Computed values

[r²SCAN+rVV10 + harmonic transition-state theory on rescaled r²SCAN geometries and vibrations] trinickel aluminide (Ni3Al) in Pm-3m, interstitial fluorine diffusion, at 1 bar F2, assuming a dilute solution and no compound formation (remark: not checked against measurements; run without spin, though r2SCAN would give the crystal moments): log₁₀ of the permeability Φ (atoms m⁻¹ s⁻¹) at 100 °C = 1.4, log₁₀ of the permeability Φ (atoms m⁻¹ s⁻¹) at 400 °C = 8.9, log₁₀ of the permeability Φ (atoms m⁻¹ s⁻¹) at 800 °C = 12.3
[PBEsol + Boltzmann transport] lutetium monosilicide (LuSi) in Cmcm (remark: the same calculation in r2SCAN missed its lab check): electron mean free path λ along a at 295 K, from the ρλ product and the phonon-limited resistivity = 9.05 nm, electron mean free path in the b direction at 295 K, as the ρλ product over the electron-phonon resistivity = 9.99 nm, electron mean free path λ along c at 295 K, from the ρλ product and the phonon-limited resistivity = 7.98 nm, λ_e along a (current-weighted, T = 295 K) = 9.12 nm, current-weighted electron mean free path along the b axis at 295 K = 10.3 nm, λ_e along c (current-weighted, T = 295 K) = 8.68 nm
[r²SCAN] antipolar orthorhombic (Pbca) ZrO2 with Mg on 3.12% of the cation sites and compensating vacancies on 1.56% of the O sites, clamped to the polar phase's (111) plane at +2% biaxial strain, in its own lowest orientation, one quasi-random Zr31MgO63 cell (remark: not checked against measurements): film energy relative to the polar orthorhombic phase (Pca2_1) film = 7.4 meV per formula unit
[ωB97M-V//ωB97X-D3(BJ)] gaseous NbF2Cl⁺, cation of: chlorodifluoroniobium: ground-state multiplicity = 2
[PBEsol ΔSCF on r²SCAN+rVV10 geometries] non-crystalline SiO2 carrying 4.1 OH per nm² of surface, O atom (in a molecule with no bond to the surface; bonded to H and C; donating an H bond to O) of intact adsorbed CF3COOH, surface coverage 0.69 nm⁻² (remark: its lab check passed, but had no case like this; one small patch, and a learned potential made the glass; the surface is metastable, as it has a lower form): O 1s binding energy (referenced to the vacuum level of the adsorbate-free surface, calibrated to one measured line) = 540.00 eV, O 1s chemical shift referenced to the substrate's own O 1s line = 1.84 eV
[r²SCAN+rVV10] 180-degree domain wall lying in (100) in ferroelectric Pca21 HfO2, biaxially strained by -2% across the polar direction, tetragonal pattern kept, polar layers in register: d_mean(Hf) inside a domain = 2.125 Å, average bond length of Hf at the domain wall = 2.119 Å, avg. Hf bond length, DW migration TS = 2.127 Å
[rev-vdW-DF2] CH3CH(CH3)CH3/Al3Ta(110) (Al-terminated): ΔE_ZPE upon adsorption = 0.01 eV, net QTAIM charge on the adsorbate = -0.08 e, ΔWF on adsorption, 1.4 nm² per adsorbate = -0.06 eV, largest harmonic frequency of the adsorbed species = 2992 cm^-1
[rev-vdW-DF2] AlN(10-10), with one NH2 on each top Al and one H on each top N, band of the scissor of NH2 bonded to Al (6 modes per cell) at the reacting site before the step N-H* + MoO2Cl2 → N-MoO2Cl* + HCl, 0.9 nm² cell (remark: not checked against measurements): infrared band strength per cell for out-of-plane polarisation = 96 km/mol
[transition-state theory on optB88-vdW//r²SCAN+rVV10] bare Cu(111), reaction [C4H10O3P]* + HfCl4 → Cl* + [C4H10O3P]HfCl3* at a full inhibitor layer of butylphosphonic acid (bound by BuPO3H2 → PC4H10O3* + ½ H2; 5.4 per nm²), 1.48 nm² cell, gas at 10 Pa (remark: not checked against measurements; a higher saddle may lie on the way; an inhibitor lifts off the surface, over an unknown barrier; from a constrained structure, not a true saddle; includes a rearrangement of the surface; the top may be a constrained point on the way into the layer; with estimated vibrations): Arrhenius activation energy of the reaction from the adsorbed state at 250 °C = 0.97 eV, log10(k/s⁻¹) from the adsorbed state at 250 °C = 3.4, common logarithm of the rate coefficient for the reverse process (per second) at 250 °C = 7.2, log10 of forward reaction events per site per second at 250 °C, disregarding the reverse reaction = -5.9
[B2GP-PLYP-D3(BJ)//ωB97X-D3(BJ)] gaseous WCl4⁻, quartet, anion of: tungsten tetrachloride (remark: the doublet is spin-contaminated, so the true gap may differ much): relative electronic energy of the doublet state (quartet = 0) = 0.27 eV
[RPBE] B20 PtAl (remark: not checked against measurements): areal ballistic conductance for transport normal to the (001) plane = 0.229 ×10¹⁵ S/m², areal ballistic conductance for transport normal to the (110) plane = 0.224 ×10¹⁵ S/m², areal ballistic conductance for transport normal to the (111) plane = 0.230 ×10¹⁵ S/m², orientation-averaged ballistic conductance per unit area = 0.227 ×10¹⁵ S/m²
[r²SCAN + dilute-defect thermodynamics] Al2Y in Fd-3m, yttrium self-interstitial, displacing one Al atom from its lattice site (remark: not checked against measurements): low-T effective defect formation energy, E_f^eff, for the on-stoichiometry crystal = 5.19 eV
[r²SCAN] In-substituted SiGe (F-43m, 3.7% In occupancy on the Si site, 8.7×10²⁰ cm⁻³), ordered alloy, periodically repeated neutral dopants, lattice constants fixed at the undoped r2SCAN values (remark: not checked against measurements): mean Δa/a_0 (free cell) = 0.355 %, Δa/a per unit doping concentration = 4.09 Å3, calculated bandgap variation arising from impurity-induced lattice strain alone = 0.016 eV
[TASK on r²SCAN+rVV10 geometries] hexagonal 2H-MoSe2 (P63/mmc) with Se sites 1.56% occupied by P (5.0×10²⁰ dopants/cm³), bulk layered structure, periodically repeated neutral impurities, r2SCAN+rVV10 lattice of the pure host, spin-orbit coupling not included (remark: not checked against measurements): doping shift ΔE_v of the lowest-energy component of the split VB edge = -0.524 eV, spectral weight of the lowest sublevel of the split valence band edge = 9 %, energy shift upon doping of the second-lowest component of the split valence band maximum = 0.096 eV, spectral weight w of the second-lowest-lying state split from the VB edge = 90 %
[B2GP-PLYP-D3(BJ)//ωB97X-D3(BJ)] gaseous GeCl4(NH3), name: amminetetrachlorogermanium (remark: not checked against measurements): vertical ionization potential = 10.80 eV, vertical electron affinity = 0.63 eV, AEA (anion consists of loosely bound fragments) = 1.95 eV, VDE of the anion (dissociated into weakly bound fragments) = 3.62 eV
[r²SCAN] amorphous In-Zn oxide (In:Zn = 1:3), Zn atom (bonded to 4 O; 2.78 Å from the defect) at an O vacancy holding two H (charge +2; as one H on metal and a hydroxyl; the missing O was bonded to 3 In and 1 Zn; nearest metals Zn at 2.1 Å, In at 2.1 Å, In at 2.2 Å, In at 2.7 Å and Zn at 2.8 Å) (remark: such values missed their lab check; a learned potential made the glass): ⁶⁷Zn quadrupolar coupling constant C_Q = 24.7 MHz, η_Q = 0.67
[rev-vdW-DF2] otherwise hydrogen-terminated Si(110) surface, band of the bend of SiH bonded to Si (mixed with the bend of SiH bonded to three Si; one mode per cell) at the reacting site after the step SiH2CH3* → SiH* + CH4(g) (at two bonded surface atoms (Si-SiH2CH3 and Si-H)), 1.3 nm² surface cell (remark: the product may have lower forms): wave number (harmonic) = 601 cm^-1
[LC-ωPBE-D3(BJ)/SMD//B3LYP-D4 with no outer waters] aqueous conversion of [Mo(OH)4(H2O)2] (distorted octahedral, triplet) to [MoO(OH)2(H2O)2] (square pyramidal, singlet), H₂O(l) used to balance the equation (remark: not checked against measurements): standard free energy change ΔG° at 25 °C = 31.9 kJ/mol
[HSE06 on r²SCAN+rVV10 geometries] anatase TiO2 with 1 La for Ti and 1 Ta for Ti in 8 formula units, lowest arrangement found, stress-free (remark: the same calculation in r2SCAN+rVV10 missed its lab check; the rutile cell is partly reconstructed; these methods wrongly put other TiO2 phases below rutile): total energy referenced to the rutile polymorph = -105.1 meV per formula unit
[r²SCAN+rVV10//rev-vdW-DF2] ring-C6 adsorbed on Si-terminated C54-TiSi2(111), ring-C6: a ring of bare carbon atoms (remark: the same calculation in rev-vdW-DF2 missed its lab check; the surface itself rearranges): formation energy with CH4(g) and H2(g) as reference states = 12.15 eV
[r²SCAN+SOC] MoSi2-type TaNi2, DFT-r2SCAN optimised crystal structure (remark: the lattice has imaginary phonons at 295 K in one or more functionals): ρ₀λ product along a (constant mean free path approximation) = 12.4 ×10⁻¹⁶ Ω m², resistivity–mean free path product for transport along c, constant-λ approximation = 16.5 ×10⁻¹⁶ Ω m², ρλ product (constant mean free path, from the direction-averaged conductivity) = 13.5 ×10⁻¹⁶ Ω m²
[r²SCAN + Landauer transport] bcc-W(110)/Ti3SiN4/bcc-W(110) with a roughly 10 Å melt-quenched Ti3SiN4 layer, lowest-E of 3 small models, layers in order from the bottom up, parallel close-packed rows (remark: this method missed its lab check on sharp joins of pure metals; a learned potential made the glass): areal resistance = 8.11 fΩ m², R̄ = 86.7 %, area-normalized Landauer conductance = 0.1069 ×10¹⁵ S/m²
[rev-vdW-DF2] P_Ni in NiSi(010) (Ni/Si-terminated, site depth 5.0 Å), indices refer to a cell with b < a < c (remark: this method missed its lab check on pure metals): P_Ni defect formation energy with chemical potentials from gas-phase PH3 minus 3/2 H2 for P and the ferromagnetic elemental solid for Ni = 2.60 eV
[harmonic transition-state theory on RPBE//rev-vdW-DF2] CH3N(CH2)CHCN(CH3)CH3* → CH3N(CH)CHCN(CH3)CH3* + H* on Co(0001): lg(k_fwd/s⁻¹) at 200 °C = 8.0, lg(k_fwd/s⁻¹) at 300 °C = 8.8, lg(k_fwd/s⁻¹) at 400 °C = 9.5, log10(k_rev/s⁻¹) at 300 °C, per site at unit coverages = 7.8